We ran BEEF-vdW on the monoclinic Cd4ZnS3Se2 (010) surface in Cm, monoclinic (6.2 Å film) (remark: doubtful: it includes the strain energy of another functional's geometry) and found that its surface energy per unit area is 0.4 J/m2. We ran MACE-MPA-0 (machine-learned potential) on the L11 AuCu (11-20) surface (12.7 Å film) and found that its surface energy per unit area is 1.0 J/m2. When the tetragonal Zr-Au compound ZrAu (101) surface in P4/mmm, tetragonal (9.8 Å film) is calculated with rSCAN (remark: doubtful: it includes the strain energy of another functional's geometry), the surface energy per unit area is 1.5 J/m2. We ran DFT-LDA on the (100) surface of Cu5Ge in C2/m (15.3 Å film) (remark: doubtful: it includes the strain energy of another functional's geometry) and found that its surface energy per unit area is 1.7 J/m2.